First-principles data

When KAgRbIrH6 (F-43m) is calculated with DFT-LDA, the conduction-band effective mass is 0.56 m₀.
We ran r2SCAN+D3(BJ) on Y2H2SOSe2 (Pm) and found that its conduction-band effective mass is 1.32 m₀.
We ran WC on BaBiSbO6 (P312) and found that its conduction-band effective mass is 0.44 m₀.
We ran DFT (PBEsol) on Mg4ZnO5 (I4/mmm) and found that its conduction-band effective mass is 0.34 m₀.